Simulation summary

r2SCAN+rVV10 gives Na3LaSm2Se6 (space group C2/m) an E_f of -1.99 eV atom⁻¹.
r2SCAN+U gives RbBa2Ni2F9 (space group R3m) an E_f of -3.25 eV atom⁻¹.
r2SCAN+rVV10 gives C11H15Cl6NO3 (space group P21) an E_f of -0.37 eV atom⁻¹.
r2SCAN gives WFePt4 (space group P4/mmm) an E_f of -0.31 eV atom⁻¹.
r2SCAN gives Ti2Rh9Pd (space group P4/mmm) an E_f of -0.43 eV atom⁻¹.
r2SCAN gives La5PtCu2 (space group I4/mcm) an E_f of -0.38 eV atom⁻¹.
r2SCAN gives Na4SbO5 (space group I4) an E_f of -1.60 eV atom⁻¹.
r2SCAN+rVV10 gives Mn2CrTe4 (space group Imma) an E_f of -0.44 eV atom⁻¹.